Computed values

We ran PET-OMat-S (machine-learned potential) on MgMoN2 (P63/mmc) (+2.4% biaxial strain in the (11-20) plane) and found that its lowest optical phonon at the zone centre (negative if imaginary) is 103.4 cm⁻¹, its mean lattice thermal conductivity at 300 K is 36.31 W/(m K), its lattice thermal conductivity across the c axis at 300 K is 46.67 W/(m K), its lattice thermal conductivity along the c axis at 300 K is 15.58 W/(m K) and its mean lattice thermal conductivity at 300 K with a single isotope of each element is 42.07 W/(m K).